r²SCAN + T-matrix predicts that oxygen vacancies in ZnInGaO4 in #160 (ordered structure, O site coordinated by 1 Zn and 3 In, neutral charge state) (remark: not checked against measurements; the real, disordered material conducts heat much less well; a lower structure may have been missed; this charge state may not be the stable one) has a first (lowest) phonon-scattering resonance frequency, from phase shifts, whether sharp or broad of 1.7 THz. PBEsol (partly with r²SCAN force constants) + T-matrix predicts that As on Al's site in wurtzite AlN in P63mc (charge -2, As relaxed off the site) (remark: not checked against measurements; the defect's scattering is probably a little low; a charged defect's resonance can depend on the cell's size; from a small supercell, whose images affect the defect strongly) has a first (lowest) phonon-scattering resonance frequency, from phase shifts, whether sharp or broad of 2.6 THz. r²SCAN + T-matrix gives a substitutional bromine dopant (Br_{Ge}) in diamond-cubic Ge in #227 (charge state +1) (remark: not checked against measurements; rough, as its electronic state depends on the k-points; rough, as an atom is too loosely held to be harmonic) a first (lowest) phonon-scattering resonance frequency, from phase shifts, whether sharp or broad of 1.3 THz. PBEsol (partly with r²SCAN force constants) + T-matrix gives a substitutional calcium dopant (Ca_{C}) in cubic diamond (C) (neutral charge state) (remark: not checked against measurements; rough, as its electronic state depends on the k-points; the force constants are rough; sensitive to a small gap between the defect's levels) a first (lowest) phonon-scattering resonance frequency, from phase shifts, whether sharp or broad of 4.8 THz. PBEsol (partly with r²SCAN force constants) + T-matrix gives Hf on Si's site in beta-Si3N4 in P63/m (neutral) (remark: not checked against measurements; this method makes the pure crystal's conductivity far too high) a first (lowest) phonon-scattering resonance frequency, from phase shifts, whether sharp or broad of 2.8 THz. r²SCAN + T-matrix gives chlorine at an interstitial site (Cl_{i}) in Si-I (charge state +1) (remark: not checked against measurements; rough, as an atom is too loosely held to be harmonic) a first (lowest) phonon-scattering resonance frequency, from phase shifts, whether sharp or broad of 1.3 THz. r²SCAN + T-matrix predicts that a scandium dopant on an aluminum site (Sc_{Al}) in α-Al2O3 in #167 (neutral charge state) (remark: not checked against measurements) has a first (lowest) phonon-scattering resonance frequency, from phase shifts, whether sharp or broad of 7.4 THz. HSE06 (partly with r²SCAN force constants) + T-matrix gives a titanium dopant on a hafnium site (Ti_{Hf}) in monoclinic HfO2 in #14 (neutral charge state) (remark: not checked against measurements; the host's anharmonic force constants fit less well than usual) a first (lowest) phonon-scattering resonance frequency, from phase shifts, whether sharp or broad of 6.2 THz. HSE06 (partly with r²SCAN force constants) + T-matrix gives a nitrogen dopant on a selenium site (N_{Se}) in zinc-blende ZnSe in #216 (charge state -1) (remark: not checked against measurements; the defect's scattering is probably a little low; a charged defect's resonance can depend on the cell's size) a first (lowest) phonon-scattering resonance frequency, from phase shifts, whether sharp or broad of 2.9 THz. HSE06 (partly with r²SCAN force constants) + T-matrix predicts that a gold dopant on a carbon site (Au_{C}) in beta-SiC (charge state +1) (remark: not checked against measurements; the defect's scattering is probably a little low; a charged defect's resonance can depend on the cell's size; rough, as its electronic state depends on the k-points; the force constants are rough) has a first (lowest) phonon-scattering resonance frequency, from phase shifts, whether sharp or broad of 2.7 THz. HSE06 (partly with r²SCAN force constants) + T-matrix predicts that an antimony dopant on a gallium site (Sb_{Ga}) in wurtzite GaN in #186 (charge state +2) (remark: not checked against measurements; the defect's scattering is probably a little low; a charged defect's resonance can depend on the cell's size) has a first (lowest) phonon-scattering resonance frequency, from phase shifts, whether sharp or broad of 4.3 THz. HSE06 (partly with r²SCAN force constants) + T-matrix predicts that a carbon dopant on an oxygen site (C_{O}) in cassiterite (SnO2) (relaxed off-site C, interstitial–vacancy-like configuration, defect charge +4) (remark: not checked against measurements; the defect's scattering is probably a little low; a charged defect's resonance can depend on the cell's size; rough, as a distortion around the defect is nearly unstable) has a first (lowest) phonon-scattering resonance frequency, from phase shifts, whether sharp or broad of 2.1 THz. HSE06 (partly with r²SCAN force constants) + T-matrix predicts that hydrogen at an interstitial site (H_{i}) in c-BN (charge state +1) (remark: not checked against measurements; the defect's scattering is probably a little low; a charged defect's resonance can depend on the cell's size; from a small supercell, whose images affect the defect strongly; rough, as an atom is too loosely held to be harmonic) has a first (lowest) phonon-scattering resonance frequency, from phase shifts, whether sharp or broad of 8.3 THz. r²SCAN + T-matrix predicts that a phosphorus dopant on a gallium site (P_{Ga}) in cubic GaAs (charge state +2) (remark: not checked against measurements; the defect's scattering is probably a little low; a charged defect's resonance can depend on the cell's size) has a first (lowest) phonon-scattering resonance frequency, from phase shifts, whether sharp or broad of 3.5 THz. r²SCAN + T-matrix predicts that a chromium dopant on a silicon site (Cr_{Si}) in zinc-blende GeSi (ordered structure, neutral charge state, 2 unpaired electrons) (remark: not checked against measurements; leaves out scattering by the defect's spin or reorientation; the real, disordered material conducts heat much less well) has a first (lowest) phonon-scattering resonance frequency, from phase shifts, whether sharp or broad of 2.4 THz. PBEsol (partly with r²SCAN force constants) + T-matrix predicts that P on O's site in MgO in Fm-3m (neutral, 1 unpaired electron) (remark: not checked against measurements; leaves out scattering by the defect's spin or reorientation; the change in the bonds probably reaches beyond the atoms calculated; sensitive to a small gap between the defect's levels) has a first (lowest) phonon-scattering resonance frequency, from phase shifts, whether sharp or broad of 5.1 THz.